DFT results

RPBE//r²SCAN+rVV10 gives the reaction HF(g) → HF(surface, split or whole) on otherwise bare amorphous HfO<sub>2</sub> slab carrying 10.0 adsorbed HF per nm² (simulation cell with a 1.20 nm² cross-section parallel to the surface) (remark: not checked against measurements; a rebuilt layer, which a real surface needn't reach; one patch of a glass that a learned potential made) an average ΔE of reaction over the coverage range from zero to the present coverage of -1.01 eV and an interval-averaged reaction energy (coverage from 7.5/nm² to the current coverage) of -0.62 eV. rev-vdW-DF2//r²SCAN+rVV10 predicts that the reaction H(g) → H(surface) on Si(110):H with one H on every top-layer Si atom, plus 6.4 adsorbed H per nm² (simulation cell with a 1.25 nm² cross-section parallel to the surface) (remark: r2SCAN+rVV10 missed its lab check on metals; a rebuilt layer, which a real surface needn't reach) has an average ΔE of reaction over the coverage range from zero to the present coverage of -2.36 eV.